First-principles data

## pristine α-Al₂O₃(0001), ordered monolayer of the phosphonic acid C2H7O3P (R-PO(OH)2 → RPO3H* + H*, R = ethyl, H* on a surface anion)
BEEF-vdW on rev-vdW-DF2 geometries results
remark: this kind of calculation missed its lab check; at one density or more, protons moved, so the layer isn't quite the equation's product; at one density or more, includes a rearrangement of the surface
packing density with the lowest energy per molecule among 2.56, 3.41 and 5.11: 2.56 molecules/nm²

## clean molybdenum (110) surface, ordered monolayer of the amine C18H39N (R-NH2 → RNH2*, R = octadecyl)
optB88-vdW on rev-vdW-DF2 geometries results
remark: this kind of calculation missed its lab check
packing density with the lowest energy per molecule among 3.58, 4.09 and 4.77: 3.58 molecules/nm²

## bare Cu2O(111), ordered monolayer of the phosphonic acid C18H39O3P (R-PO(OH)2 → RPO3H* + H*, R = octadecyl, H* on a surface anion)
rev-vdW-DF2 results
remark: this kind of calculation missed its lab check; a non-stoichiometric surface may be more stable; at one density or more, not every molecule is bonded to the surface; at one density or more, protons moved, so the layer isn't quite the equation's product; at one density or more, includes a rearrangement of the surface
most favorable packing density by energy per molecule (3.23 or 4.84): 3.23 molecules/nm²

## clean cobalt (0001) surface, ordered monolayer of the phosphonic acid C12H27O3P (R-PO(OH)2 → RPO3* + H2, R = dodecyl)
rev-vdW-DF2 results
remark: this kind of calculation missed its lab check
packing density with the lowest energy per molecule among 3.17, 3.81 and 4.76: 4.76 molecules/nm²